With LAK on r2SCAN+rVV10 geometries, we obtain for phosphorus-doped 2H-MoSe2 (P63/mmc) at a doping level of 3.2×10²⁰ atoms/cm³ (1% Se-site substitution) (bulk layered host at its undoped r2SCAN+rVV10 lattice constants, regularly spaced neutral dopants, without spin-orbit effects) (remark: the same calculation in HSE06 missed its lab check) a hole optical effective mass along c from the rigid bands of the pristine host at equal carrier density of 1.14 mₑ and an optical effective mass perpendicular to the c axis of the undoped host in the rigid-band approximation at the same hole concentration of 0.869 mₑ.

Calculations on AlN (space group P63mc) with 1.39% O occupancy of the N sites (6.7×10²⁰ O atoms per cm³) (periodic neutral impurities, r2SCAN lattice of the undoped host, spin-orbit coupling neglected) with TASK on r2SCAN geometries (remark: the same calculation in HSE06 missed its lab check) yield a rigid-band optical mass m*_opt along c of the undoped crystal at matched electron density of 0.437 mₑ and an optical effective mass normal to c of the undoped host at the same electron density in the rigid-band approximation of 0.461 mₑ.